Simulation summary

HSE06+D3(BJ) gives a neutral S vacancy (site 2 of 7) in W3VS7Se in Pm (24-atom cell) (remark: doubtful: the cells may be in different spin or electronic states, so their differences needn't come from the stated change) an electronic DOS in a window of about ±0.4 eV centered on the Fermi energy of 0.197 states/eV per atom.